Simulation summary

When Pd3Pt4In (space group C2/m, no. 12) is calculated with r2SCAN, the reflectivity (450 nm) is 63 %, the reflectivity (550 nm) is 69 %, the reflectivity (633 nm) is 72 % and the reflectivity (650 nm) is 72 %.
We ran r2SCAN on Y4Mg3 (space group P6/mmm, no. 191) and found that its reflectivity (450 nm) is 61 %, its reflectivity (550 nm) is 65 %, its reflectivity (633 nm) is 61 % and its reflectivity (650 nm) is 61 %.
When Zr2Rh2Al (space group Immm, no. 71) is calculated with r2SCAN, the reflectivity (450 nm) is 46 %, the reflectivity (550 nm) is 46 %, the reflectivity (633 nm) is 53 % and the reflectivity (650 nm) is 55 %.
When La8AuGa2 (space group C2/m) is calculated with r2SCAN, the reflectivity (450 nm) is 65 %, the reflectivity (550 nm) is 65 %, the reflectivity (633 nm) is 65 % and the reflectivity (650 nm) is 65 %.
When Zr6Ge2Si (space group P-62m, no. 189) is calculated with r2SCAN, the reflectivity (450 nm) is 37 %, the reflectivity (550 nm) is 54 %, the reflectivity (633 nm) is 59 % and the reflectivity (650 nm) is 60 %.
We ran r2SCAN on Mg3Rh2Ag (space group P4/mmm, no. 123) and found that its reflectivity (450 nm) is 55 %, its reflectivity (550 nm) is 61 %, its reflectivity (633 nm) is 69 % and its reflectivity (650 nm) is 69 %.
We ran r2SCAN on ScCoBi (space group F-43m, no. 216) and found that its reflectivity (450 nm) is 44 %, its reflectivity (550 nm) is 42 %, its reflectivity (633 nm) is 42 % and its reflectivity (650 nm) is 43 %.
We ran r2SCAN on La2YPt2 (space group P4/mbm, no. 127) and found that its reflectivity (450 nm) is 43 %, its reflectivity (550 nm) is 47 %, its reflectivity (633 nm) is 58 % and its reflectivity (650 nm) is 59 %.
When MnGaGe (space group P4/nmm, no. 129) is calculated with r2SCAN, the reflectivity (450 nm) is 51 %, the reflectivity (550 nm) is 50 %, the reflectivity (633 nm) is 52 % and the reflectivity (650 nm) is 53 %.
When CaCu2As2 (space group I4/mmm, no. 139) is calculated with r2SCAN, the reflectivity (450 nm) is 42 %, the reflectivity (550 nm) is 42 %, the reflectivity (633 nm) is 41 % and the reflectivity (650 nm) is 41 %.
When TiW3 (space group P4/mmm) is calculated with r2SCAN, the reflectivity (450 nm) is 52 %, the reflectivity (550 nm) is 56 %, the reflectivity (633 nm) is 59 % and the reflectivity (650 nm) is 58 %.
When La3Ir2Si3 (space group Cmcm, no. 63) is calculated with r2SCAN, the reflectivity (450 nm) is 47 %, the reflectivity (550 nm) is 48 %, the reflectivity (633 nm) is 46 % and the reflectivity (650 nm) is 46 %.